{"formula": "Cu3TaSe4", "sg": "I-42m", "xc": "vdW-DF2", "ΔE_f [eV per atom]": -0.43}
{"formula": "Mg2Ga2O5", "sg": "P63/mmc", "xc": "SCAN", "CBM effective mass [m_e]": 0.28}
{"formula": "CsAuHgS2", "sg": "Cmme", "xc": "GW (G0W0 from HSE06)", "calculated minimum direct energy gap [eV]": 3.174}
{"formula": "Ti2Fe2RhPtAl2", "sg": "P-4m2", "xc": "PET-OMat-S (machine-learned potential)", "ΔE_f [eV per atom]": -0.76}
{"formula": "Cu4P3S4", "sg": "P-1", "xc": "r²SCAN", "orientationally averaged effective hole mass (harmonic average) [m_e]": 1.345}
{"formula": "InGa3NAs3", "sg": "P3m1", "xc": "PET-OMat-S (machine-learned potential)", "lowest optical phonon frequency at Γ (imaginary shown as negative) [cm-1]": 38.66}
{"formula": "MnCo2Al2Ga2", "sg": "Fmm2", "xc": "TASK", "density of states within about 0.4 eV of the Fermi energy [states/eV per atom]": 0.478, "spin polarization near E_F [%]": 9.18, "maximum atom-resolved spin moment [μB]": 3.375}
{"formula": "WRu6", "sg": "C2/m", "case": "in the unit cell of WMo6", "xc": "GGA-PBEsol", "density of states within about 0.2 eV of the Fermi energy [states/eV per atom]": 1.108}
{"formula": "ordered Hf0.5Ti0.5Cr2", "sg": "Pmma", "xc": "HSE", "density of states within about 0.4 eV of the Fermi energy [states/eV per atom]": 0.432}
{"formula": "Ru2N", "sg": "I41/amd", "xc": "r²SCAN", "calculated density [g/cm3]": 10.63, "mean nearest-neighbour distance [Å]": 2.029, "cell length a [Å]": 4.047, "lattice constant c [Å]": 8.249, "average distance from the Ru site to its 3 nearest neighbors [Å]": 2.090}
{"formula": "LuTaSe4", "sg": "P2/c", "case": "under an applied pressure of 2 GPa", "xc": "HSE", "V/N [Å3/atom]": 23.8}
{"formula": "TaNb3W2Mo6", "sg": "Immm", "xc": "GGA-PBEsol", "V/N [Å3/atom]": 16.0}